Simulation summary

Within r2SCAN, Ti2SiGe (C2/m) is found to have a N(E) within ~0.2 eV of E_F of 0.535 states/eV per atom and a mean Fermi velocity ⟨v_F⟩ of 3.791 10⁵ m/s.

Heusler FeCo₂In (Fm3̄m, #225) (+3% equibiaxial strain in (001)) was studied in r2SCAN (remark: doubtful), where its N(E) within ~0.2 eV of E_F equals 0.589 states/eV per atom and its DOS spin polarization near E_F equals -42.95 %.

InAuCu (Imma, #74) was studied in LDA, where its N(E) within ~0.2 eV of E_F equals 0.367 states/eV per atom.

Within PBE, CaF2-type CoSi₂ (+1.5% biaxial (001) strain at constant perpendicular cell length) is found to have a N(E) within ~0.2 eV of E_F of 0.365 states/eV per atom, a mean Fermi velocity ⟨v_F⟩ of 7.144 10⁵ m/s, an E(ε) − E(0) of 6.542 meV/atom and a direction-averaged in-plane stress σ_ip (positive for tension) of 5.340 GPa.

PtCd₂Zn (P4/mmm, #123) ([001] axis strained uniaxially by +2%) was studied in LDA, where its N(E) within ~0.2 eV of E_F equals 0.338 states/eV per atom, its mean Fermi velocity ⟨v_F⟩ equals 9.688 10⁵ m/s and its applied uniaxial stress (σ > 0 for tension) equals 1.029 GPa.

rutile-type CrO₂ (-1.6% equibiaxial strain in (110)) was studied in PBEsol, where its N(E) within ~0.2 eV of E_F equals 0.273 states/eV per atom, its DOS spin polarization near E_F equals 99.95 %, its largest on-site spin moment equals 1.991 μB, its E(ε) − E(0) equals 10.57 meV/atom and its direction-averaged in-plane stress σ_ip (positive for tension) equals -11.19 GPa.

Within r2SCAN+rVV10, ReSTe (R3m, #160) (at p = 6 GPa) is found to have a N(E) within ~0.2 eV of E_F of 0.643 states/eV per atom and a mean Fermi velocity ⟨v_F⟩ of 3.816 10⁵ m/s.

Within LDA, rock-salt ZrC (Fm-3m) is found to have a N(E) within ~0.2 eV of E_F of 0.153 states/eV per atom and a mean Fermi velocity ⟨v_F⟩ of 5.606 10⁵ m/s.

Within r2SCAN, TiMo₂Si₆ (C222, #21) is found to have a N(E) within ~0.2 eV of E_F of 0.351 states/eV per atom.

Within PBE, CdFeO₂ (P4/mmm, #123) is found to have a N(E) within ~0.2 eV of E_F of 0.826 states/eV per atom, a mean Fermi velocity ⟨v_F⟩ of 1.508 10⁵ m/s, a DOS spin polarization near E_F of -98.13 % and a largest on-site spin moment of 3.534 μB.

Within rev-vdW-DF2, InGaSbCl (P3m1, #156) (at p = 2 GPa) is found to have a N(E) within ~0.2 eV of E_F of 0.329 states/eV per atom.

CoPd (P3m1, #156) (+2% equibiaxial strain in (112̄0)) was studied in RPBE, where its N(E) within ~0.2 eV of E_F equals 1.187 states/eV per atom, its DOS spin polarization near E_F equals -65.63 % and its largest on-site spin moment equals 2.025 μB. Experimentally, unstrained CoPd (phase not stated) has an ordered moment of 1.97 μB (for Co, neutron diffraction).

Within PBE, FePtAs (P6̄2m, #189) (-1.2% equibiaxial strain in (0001)) is found to have a N(E) within ~0.2 eV of E_F of 1.108 states/eV per atom, a DOS spin polarization near E_F of -63.94 %, a largest on-site spin moment of 2.652 μB, an E(ε) − E(0) of 2.695 meV/atom and a direction-averaged in-plane stress σ_ip (positive for tension) of -2.024 GPa.

Within PBEsol, Hg₂SbI (P3m1, #156) (keeping the Hg₂AsI lattice) is found to have a N(E) within ~0.2 eV of E_F of 0.390 states/eV per atom and a mean Fermi velocity ⟨v_F⟩ of 7.144 10⁵ m/s.

A 2D sheet of ZrSnSe₄ (uniaxial strain of +1.2% in the sheet plane, transverse to the shortest primitive vector) was studied in RPBE, where its N(E) within ~0.2 eV of E_F equals 0.226 states/eV per atom, its E(ε) − E(0) equals 0.627 meV/atom and its uniaxial stress (tension positive) equals 0.518 N/m.

Within PBEsol, CaSrSn₂Se₆ (Imm2, #44) is found to have a N(E) within ~0.2 eV of E_F of 0.140 states/eV per atom.

Within PBE, a sheet of TiSnS2Se2 (on the lattice of HfSnS2Se2) is found to have a N(E) within ~0.2 eV of E_F of 0.206 states/eV per atom.

BaCd₂Sb₂ (P3̄m1, #164) was studied in LDA, where its N(E) within ~0.2 eV of E_F equals 0.053 states/eV per atom.

Within PBEsol, CaPd₂As₂ (I4/mmm, #139) (+2% equibiaxial strain in (001)) is found to have a N(E) within ~0.2 eV of E_F of 0.365 states/eV per atom, an E(ε) − E(0) of 4.618 meV/atom and a direction-averaged in-plane stress σ_ip (positive for tension) of 1.943 GPa.

CuSn (P4/mmm, #123) was studied in r2SCAN, where its N(E) within ~0.2 eV of E_F equals 0.362 states/eV per atom.

Hf₂CO (R3̄m, #166) was studied in LDA, where its N(E) within ~0.2 eV of E_F equals 0.253 states/eV per atom and its mean Fermi velocity ⟨v_F⟩ equals 7.656 10⁵ m/s.

Zn₃Sb₂ (Pn3̄m, #224) was studied in SCAN (remark: doubtful), where its N(E) within ~0.2 eV of E_F equals 0.281 states/eV per atom.

Au₃CuSn₄ (P2/m, #10) ([001] axis strained uniaxially by -3%) was studied in PBEsol, where its N(E) within ~0.2 eV of E_F equals 0.327 states/eV per atom, its E(ε) − E(0) equals 3.027 meV/atom and its applied uniaxial stress (σ > 0 for tension) equals -1.650 GPa.

Within PBE, SrCaRu₂O₆ (Fm3̄m, #225) is found to have a N(E) within ~0.2 eV of E_F of 0.445 states/eV per atom, a DOS spin polarization near E_F of 0.87 % and a largest on-site spin moment of 0.952 μB.

Ti₂MoFe (P2/m, #10) was studied in r2SCAN (remark: doubtful), where its N(E) within ~0.2 eV of E_F equals 0.973 states/eV per atom, its mean Fermi velocity ⟨v_F⟩ equals 3.185 10⁵ m/s, its DOS spin polarization near E_F equals -2.00 % and its largest on-site spin moment equals 2.071 μB.

Within PW91, ScAuGe (P63mc) (remark: doubtful) is found to have a N(E) within ~0.2 eV of E_F of 0.172 states/eV per atom.

Within PBEsol, V2NiSi6 (Immm) is found to have a N(E) within ~0.2 eV of E_F of 0.470 states/eV per atom.

Within PBEsol, Sn₂PbSi (Pmm2, #25) ([010] axis strained uniaxially by +1.5%) is found to have a N(E) within ~0.2 eV of E_F of 0.116 states/eV per atom, an E(ε) − E(0) of 1.254 meV/atom and an applied uniaxial stress (σ > 0 for tension) of 0.810 GPa.

Within LDA+U, BaLaCo₂O₆ (P4/mmm, #123) (AFM, alternating (001) planes) is found to have a N(E) within ~0.2 eV of E_F of 0.271 states/eV per atom.

CoNiGe₂Si₂ (R3̄m, #166) (+1.12% shear, axes [11̄00] and [0001]) was studied in PW91, where its N(E) within ~0.2 eV of E_F equals 0.253 states/eV per atom, its E(ε) − E(0) equals 0.274 meV/atom and its stress in shear equals 0.532 GPa.

NiMo2 (I4/mmm) (on the lattice of TiMo2) was studied in PBE, where its N(E) within ~0.2 eV of E_F equals 1.598 states/eV per atom.

Within PBEsol, bcc Fe (Im-3m) (+2% biaxial strain in the (001) plane) is found to have a N(E) within ~0.2 eV of E_F of 0.936 states/eV per atom, a mean Fermi velocity ⟨v_F⟩ of 3.959 10⁵ m/s, a DOS spin polarization near E_F of 46.21 % and a largest on-site spin moment of 2.205 μB. As measured, unstrained Fe (Im-3m) has an ordered moment of 2.2 μB (for Fe, polarized neutron diffraction).